Computed values

orthorhombic hafnium zirconate [Cmmm], In incorporated on the Zr sublattice, with the pure elements as reservoirs by DFT-HSE06 (remark: a lower state may be missing; a hybrid suits this metal reservoir poorly; not checked against measurements) => formation energy with the Fermi level at midgap 6.14 eV, stable charge state q at midgap E_F -1 e, E_f(q = +1, E_F = E_VBM) 8.20 eV, E_f(q = 0, E_F = E_VBM) 8.41 eV, E_f(q = -1, E_F = E_VBM) 8.80 eV
3C-SiC [F-43m], Mo on Si's site, with the pure elements as reservoirs by rev-vdW-DF2 with HSE06 band edges (remark: not checked against measurements) => formation energy with the Fermi level at midgap 3.76 eV, stable charge state q at midgap E_F 1 e